DFT results

We ran DFT (LDA) on CuO (space group Fm-3m) (on the lattice of NiO) and found that its density of states within about 0.2 eV of the Fermi energy is 0.639 states/eV per atom and its mean magnitude of the group velocity on the Fermi surface is 5.123 10⁵ m/s.
When VSiC2 (space group P3m1) (on the lattice of MoSiC2) is calculated with PW91, the density of states within about 0.2 eV of the Fermi energy is 0.547 states/eV per atom.
We ran MACE-MPA-0 (machine-learned potential) on ZrTa2Ge3 (space group P-3m1) and found that its isotropic shear modulus μ (Hill approximation) is 59.24 GPa, its aggregate Young's modulus Y (VRH) is 155.3 GPa, its C$_{11}$ is 206.2 GPa, its C$_{12}$ is 75.65 GPa, its C$_{13}$ is 121.2 GPa and its C$_{33}$ is 188.9 GPa.
When trigonal HfAsI (space group P3m1) (under biaxial strain of +2% in the (0001) plane) is calculated with hybrid DFT (HSE06) (remark: doubtful: the step to a band edge, which was taken from another method's bands, may not hold here), the calculated smallest valence-to-conduction band gap at the same k-point is 2.489 eV.
When cubic BiAlNb$_6$ (space group Pm$\bar{3}$) is calculated with DFT-PBEsol, the formation energy per atom is -0.09 eV atom⁻¹.
When CdZnO2 (space group R3m) is calculated with DFT (r2SCAN), the cell volume per atom is 13.9 Å³ per atom.
We ran GW (G0W0 from PBE) on trigonal ordered AlTe$_{0.5}$Se$_{0.25}$S$_{0.25}$ (space group P3m1) (lattice fixed to that of Ga$_4$Te$_2$SeS) and found that its calculated smallest valence-to-conduction band gap at the same k-point is 1.764 eV.
We ran DFT-PBE on InGaN2 (space group R-3m) and found that its cell volume per atom is 11.4 Å³ per atom.